Simulation summary

clean dimer-reconstructed Si(001)-2×1, four dimers per supercell, neutral Te atom on Si's site, periodic surface cell, 1.18 nm² by HSE06-D3(BJ)//r2SCAN+rVV10 (remark: r2SCAN+rVV10 missed its lab check; includes a rearrangement of the surface; its electronic state is in doubt) -> layer-9-to-top-layer segregation energy, negative values favour segregation -3.54 eV, segregation energy from the ninth to the third atomic layer (under a dimer row), negative if favourable -1.01 eV, layer-9-to-layer-4 segregation energy, beneath-dimer-row position, negative values favour segregation -1.36 eV